With HSE06 hybrid DFT, we obtain for the (100) facet of Cu2 Er1 Si2 (I4/mmm) (5.9 Å thick) a spin polarisation of the electronic states near the Fermi level of 9.36 % and a max. atomic spin moment m_s of 3.033 Bohr magnetons. With PET-MAD-S 1.6 (machine-learned potential), we obtain for Si substituting for Ge (SiGe) in stannite Cu2ZnGeTe4 (1 in every 4 substituted) a substitution energy E_sub of 0.02 eV. Calculations on Zn substituting for Co (ZnCo) in Co1 Si4 (I4/mmm) (1 in every 5 substituted) with DFT (PBEsol) yield a near-Fermi-level density of states (DOS, window half-width ≈ 0.4 eV) of 0.357 states/eV per atom. With HISS, we obtain for the (0001) facet of Ta3 Te4 (P63/m) (8.9 Å thick) (remark: doubtful: it includes the strain energy of another functional's geometry) an E_surf of 0.94 J/m². Calculations on a (010) slab of chromia (thickness of about 8 Å, with substitution of the outermost Cr by V) with DFT (PBEsol) yield a work function Φ of 4.00 eV. With PET-OMat-S (machine-learned potential), we obtain for a neutral missing P atom (VP) (site 1 of 4) in ordered In0.875Ga0.125P0.5As0.5 (R3m) (48-atom simulation cell, with respect to the elemental phases) a formation enthalpy of 2.18 eV. Calculations on Cu8 Ge1 (I4/mmm) with DFT-LDA (remark: doubtful: it includes the strain energy of another functional's geometry) yield a heat of formation of 0.00 eV atom⁻¹. With MS-B86bl, we obtain for Zr7ScPb8 (Cm) (remark: doubtful: it includes the strain energy of another functional's geometry) a mixing energy relative to ScPb and ZrPb in the Pnma structure of -0.374 meV/atom.